DFT results

## tetragonal Mn2InAl in P4/mmm, #123, using the Mn2InGa cell parameters
DFT-HSE06 results
density of states within about 0.2 eV of the Fermi level: 0.363 states/eV per atom
spin polarisation near the Fermi level: -16.11 %
largest spin moment on one atom: 4.314 μB

## tetragonal copper zinc tin sulfide (Cu2ZnSnS4) in I-42m, #121
DFT (LDA) results
remark: doubtful: the gap is so narrow that the bands may be crossed or inverted
calculated band gap: 0.1 eV

## tetragonal HfPd6In in P4/mmm, #123
DFT-r2SCAN results
volume: 16 Å³ per atom

## rhombohedral Ra2LaSbO6 in R-3, #148
SOGGA results
remark: without LO-TO splitting
highest zone-center phonon: 716 cm⁻¹

## Cu6SnSb in Fm-3m
DFT-PBEsol results
remark: without LO-TO splitting
highest zone-center phonon: 215 cm⁻¹

## 2H-silicon carbide in P63mc, #186, under uniaxial strain of -0.8% in the [1-100] direction
DFT-PBEsol results
lowest optical phonon at the zone centre (negative if imaginary): 252.4 cm⁻¹
mean lattice thermal conductivity at 300 K: 509.0 W/(m K)
lattice thermal conductivity across the c axis at 300 K: 536.1 W/(m K)
lattice thermal conductivity along the c axis at 300 K: 454.9 W/(m K)
mean lattice thermal conductivity at 300 K with a single isotope of each element: 578.1 W/(m K)
experiment: unstrained SiC (4H, P63mc): thermal conductivity 345 W/(m K) (single crystal, along c, 300 K, semi-insulating); unstrained SiC (6H, P63mc): thermal conductivity 4.9 W/(cm K) (in the basal plane, 298 K); unstrained SiC (hexagonal (listed as wurtzite), P63mc): thermal conductivity 4.9 W/(cm K), or 490 W/(m K)

## rhombohedral Cu3AsSe3S in R3m, #160
DFT-HSE06 results
calculated band gap: 0.0 eV

## tetragonal CaSc2Ru in P4/mmm, #123
DFT-PBEsol results
bulk modulus: 58 GPa

## trigonal PNSe in P32, #145
r²SCAN+D4 results
electron effective mass: 0.92 electron masses

## Fr2NaInF6 in Fm-3m
DFT-HSE06 results
calculated smallest direct gap: 7.266 eV

## chalcopyrite cadmium germanium arsenide, +3% strain along the [110] axis, no transverse cell relaxation
MACE-MPA-0+D3(BJ) (machine-learned potential) results
energy relative to the unstrained cell: 6.831 meV/atom
uniaxial stress, positive in tension: 2.792 GPa

## trigonal NiPt3Cu8 in P-3m1, #164
EAM (force field) results
bulk modulus: 148 GPa